monoclinic O₂Zr [P2₁/c], vacancy–chlorine defect pair (V_O–Cl_O), charge +3, on the O site with 3 Zr at 2.05 to 2.16 Å, atom: Zr with 5 O at 2.00 to 2.18 Å and 1 Cl at 2.51 Å, 2.4 Å from the defect; PBEsol ΔSCF on r²SCAN geometries (remark: such values missed their lab check, which had only other elements); Zr 3d XPS chemical shift relative to the defect-free host: 0.68 eV